cubic Cd3BeTe4 (No. 215) | r2SCAN with spin–orbit coupling | intrinsic carrier concentration at 900 K 2.4e+15 per cm³
hexagonal ScRuP (No. 189) | HSE06 with spin–orbit coupling | intrinsic carrier concentration at 300 K 7.1e+21 per cm³ | intrinsic carrier concentration at 600 K 7.1e+21 per cm³ | intrinsic carrier concentration at 900 K 7.1e+21 per cm³